half-Heusler TaRhSn, +4.5% biaxial strain parallel to (001) by DFT (r2SCAN) -> strain energy per atom 62.48 meV atom⁻¹, average in-plane stress (tensile positive) 11.06 GPa
Ag$_{2}$CdSiS$_{4}$ (Pmn2$_{1}$, No. 31), +0.8% biaxial strain parallel to (010) by PBEsol+D3 -> strain energy per atom 0.640 meV atom⁻¹, average in-plane stress (tensile positive) 0.600 GPa
CoPdAgIn (Pmmm, No. 47), applied [001]–[010] shear of +1.5% by CHGNet 0.3.0 (machine-learned potential) (remark: doubtful: it relaxed to a cell whose proportions differ from the given one's by over 8%) -> strain energy per atom 0.555 meV atom⁻¹, shearing stress 0.750 GPa
AlGa$_{2}$PAs$_{2}$ (I$\bar{4}$m2, No. 119), +3% [100] uniaxial strain, lateral dimensions fixed by DFT (PBEsol) -> strain energy per atom 8.342 meV atom⁻¹, σ (uniaxial, tension positive) 3.965 GPa
Cs$_{2}$AgRhCl$_{6}$ (P$\bar{3}$m1, No. 164), -2% biaxial strain parallel to (10$\bar{1}$0) by DFT (r2SCAN) -> strain energy per atom 2.012 meV atom⁻¹, average in-plane stress (tensile positive) -0.575 GPa
ScGaAlN3 (P3m1), +1% uniaxial strain along [1-100], other dimensions held by OFR2 -> strain energy per atom 1.307 meV atom⁻¹, σ (uniaxial, tension positive) 4.617 GPa
Ga$_{4}$As$_{2}$BiP (I$\bar{4}$, No. 82), +0.8% biaxial strain parallel to (110) by GFN1-xTB (tight binding) -> strain energy per atom 1.012 meV atom⁻¹, average in-plane stress (tensile positive) 0.753 GPa
K$_{2}$Tl$_{3}$InBr$_{6}$ (C2, No. 5), +1% biaxial strain parallel to (001) by DFT (PBEsol) -> strain energy per atom 0.360 meV atom⁻¹, average in-plane stress (tensile positive) 0.164 GPa